We ran TASK on the oxygen vacancy (V_O) close to the interface of arsenic-terminated In0.5Ga0.5As(001) with Al2O3 (located 5.2 Å into the amorphous Al2O3 film from interface 1, the upper As-terminated (001) In0.5Ga0.5As surface, bonded to 3 Al atoms) (remark: one site in one model; shallow levels aren't counted; a lower structure may be missing) and found that its thermodynamically stable charge state for E_F at the In0.5Ga0.5As valence band maximum is 2 e. When Ga_As near the interface of pseudomorphic In0.5Ga0.5As on InP(001) (9.6 Å into In0.5Ga0.5As from interface no. 2, site having 2 Ga and 2 In atoms as bonding partners) is calculated with HSE06 hybrid DFT (remark: one site in one model; shallow levels aren't counted), the thermodynamically stable charge state for E_F at the In0.5Ga0.5As valence band maximum is 0.00 e and the thermodynamically stable charge state at E_F = E_CBM in In0.5Ga0.5As is -1 e.